| formula | case | functional | remark | result |
|---|---|---|---|---|
| Co(0001) with adsorbed CH3C(O)N | - | RPBE//rev-vdW-DF2 | the same calculation in rev-vdW-DF2 missed its lab check | formation energy (against CH4(g), NH3(g), H2O(g) and H2(g)) 3.12 eV |
| O vacancy adjacent to the Si(001)/SiO2 interface in model 2 | 0.8 Å into the Si from interface 1, at a site bonded to 2 Si, Fermi level at the VBM of Si, against O2 molecules | r²SCAN | one site in one model; not checked against measurements | formation energy (charge 0) 4.07 eV |
| Mo(cyclo[C(CH2CH2)CHCHCHCH])* on Mo(110) | - | optB88-vdW//rev-vdW-DF2 | the same calculation in rev-vdW-DF2 missed its lab check | formation energy (against Mo(s), CH4(g) and H2(g)) 6.10 eV |
| interstitial H near the Si3N4/GaN interfaces on both polar faces | 5.4 Å into the GaN from interface 2, the N face, (000-1), of GaN against Si3N4, bonded to 1 Ga + 1 N at charge +1, bonded to 3 Ga at charge -1, Fermi level at the VBM of GaN, against H2 molecules | HSE06 | one site in one model; not checked against measurements | formation energy (charge +1) -0.64 eV; formation energy (charge -1) 4.83 eV |
| Ru(cyclo[CCHCHCHCHCH])(chd) adsorbed on Ru(0001) precovered with 1.3 C6H6 per nm² | 1.59 nm² cell, chd: 1,3-cyclohexadiene | RPBE//rev-vdW-DF2 | the same calculation in rev-vdW-DF2 missed its lab check on clean surfaces | formation energy (against Ru(s), CH4(g) and H2(g)) 15.09 eV; change in adsorption energy from the clean surface (positive if weaker) 0.84 eV |
| interstitial O2 in amorphous In-Ga-O (In:Ga = 1:5) | site beside a cavity, triplet O2 when q = 0, no metal–O bond at either end, n-type limit with E_F at the CBM, vs. O2 gas | r²SCAN | a learned potential made the glass; not checked against measurements, and a related check on crystals missed; without dispersion; one site in one model; includes a lasting rearrangement of the glass | formation energy (charge -2) -0.80 eV |
| cyclo[C(CH2CH3)(SiH2)CHCHCHCH]* on Si-terminated CoSi2(111) | - | rev-vdW-DF2 | this method missed its lab check | formation energy (against CH4(g), SiH4(g) and H2(g)) 5.92 eV |
| Rh(211) with adsorbed CH3CH2CH | - | r2SCAN+rVV10//rev-vdW-DF2 | the same calculation in rev-vdW-DF2 missed its lab check; the slab's lower magnetic state isn't used | formation energy (against CH4(g) and H2(g)) 1.59 eV |
| SiHBr2 on the Si/Ti-terminated C54 TiSi2(131) surface (a < b < c setting) | - | optB88-vdW//rev-vdW-DF2 | the same calculation in rev-vdW-DF2 missed its lab check; some starts fell apart, so it may be short-lived | formation energy (against HBr(g), SiH4(g) and H2(g)) -3.79 eV |
| Al(N(CH3)2)3Br adsorbed on Al-terminated Al3Ti(110) | - | optB88-vdW//rev-vdW-DF2 | the same calculation in rev-vdW-DF2 missed its lab check | formation energy (against Al(s), HBr(g), CH4(g), NH3(g) and H2(g)) 0.51 eV |
| Ru(Me-amd)(CO) adsorbed on Ru/Si-terminated CsCl-type RuSi(110) | Me-amd: N,N'-dimethylacetamidinate | RPBE//rev-vdW-DF2 | the same calculation in rev-vdW-DF2 missed its lab check | formation energy (against Ru(s), CH4(g), NH3(g), H2O(g) and H2(g)) 7.48 eV |
| SiCl adsorbed on Co/Si-terminated CoSi(100) precovered with 10.2 O per nm² | 1.17 nm² cell | optB88-vdW//rev-vdW-DF2 | the same calculation in rev-vdW-DF2 missed its lab check on clean surfaces; the surface itself rearranges; the layer rearranges into a lower form than its reference; an adsorbed state may be short-lived; the layer has a lower arrangement that the search missed; may include a further rebuilding of the surface | formation energy (against SiH4(g), HCl(g) and H2(g)) -1.69 eV; change in adsorption energy from the clean surface (positive if weaker) -0.29 eV |
| SiH3 on Ni/Si-terminated NiSi(111) with preadsorbed acac (1.9 nm⁻²) | 1.54 nm² cell, acac: acetylacetonate | RPBE//rev-vdW-DF2 | the same calculation in rev-vdW-DF2 missed its lab check on clean surfaces | formation energy (against SiH4(g) and H2(g)) -0.26 eV |
| CH3CHCH3 adsorbed on Si-terminated tetragonal WSi2(112) | - | rev-vdW-DF2 | this method missed its lab check | formation energy (against CH4(g) and H2(g)) 0.71 eV |
| oxygen interstitial near the heterointerface of an amorphous Al2O3 film on amorphous InGaZnO4 | 5.3 Å into the amorphous InGaZnO4 from interface 2, bonded to 1 Ga + 1 O + 1 Zn at charge +2, bonded to 1 Ga + 2 In at charge -2, Fermi level at the VBM of amorphous InGaZnO4, against O2 molecules | r²SCAN | one site in one model; the defect moves or rebonds away from this site; its depth differs with its charge; not checked against measurements | formation energy (charge +2) 0.47 eV |
| Cl at an interstitial site in low-density amorphous InGaZnO4, ρ = 4.75 g cm⁻³ | position occupied in the -1 charge state by chloride, with In–Cl bond distances of 2.56 and 2.74 Å, ε_F at the CBM, Cl chemical potential taken from ½Cl2 | HISS | a learned potential made the glass; not checked against measurements; one site in one model | formation energy (charge -1) -2.33 eV |